First-principles data

r2SCAN+rVV10 gives TaCs2S3 (C2/m) a density of 4.84 g/cm³, an energy above competing phases of 53 meV/atom and a cohesive energy of 4.63 eV/atom. r2SCAN meta-GGA predicts that CrMnS2 (C2/m) has a density of 4.16 g/cm³, an energy above competing phases of 72 meV/atom, a cohesive energy of 4.10 eV/atom and a states at Fermi level of 0.06 per eV per atom. r2SCAN meta-GGA gives CrSrLiN3 (P21) a density of 3.95 g/cm³, an energy above competing phases of 67 meV/atom and a cohesive energy of 4.36 eV/atom. r2SCAN+rVV10 gives MgCaRb2I6 (Fm-3m) a density of 3.97 g/cm³, an energy above competing phases of 67 meV/atom and a cohesive energy of 3.00 eV/atom. GGA-PBE predicts that Ni5Zr (P6/mmm) has a density of 8.27 g/cm³, an energy above competing phases of 32 meV/atom, a cohesive energy of 5.30 eV/atom and a states at Fermi level of 1.08 per eV per atom. r2SCAN+U gives CsCoF4 (P4/mbm) a density of 4.58 g/cm³. GGA-PBE predicts that La5Fe3O12 (P1) has a density of 6.21 g/cm³, an energy above competing phases of 105 meV/atom and a cohesive energy of 6.23 eV/atom. GGA-PBE gives AlZn2CsTe4 (P2) a density of 4.06 g/cm³, an energy above competing phases of 32 meV/atom and a cohesive energy of 2.61 eV/atom. r2SCAN meta-GGA predicts that La3BeO (Pm-3m) has a density of 5.91 g/cm³, an energy above competing phases of 171 meV/atom, a cohesive energy of 4.77 eV/atom and a states at Fermi level of 0.64 per eV per atom. r2SCAN meta-GGA gives BaBe2GaP3 (P42/mmc) a density of 3.99 g/cm³, an energy above competing phases of 98 meV/atom and a cohesive energy of 3.90 eV/atom. r2SCAN+U+rVV10 predicts that MnBaCl4 (Cmc21) has a density of 3.50 g/cm³ and an energy above competing phases of 24 meV/atom. r2SCAN meta-GGA predicts that Fe2Na2OSe2 (I4/mmm) has a density of 4.51 g/cm³, an energy above competing phases of 56 meV/atom and a cohesive energy of 3.82 eV/atom.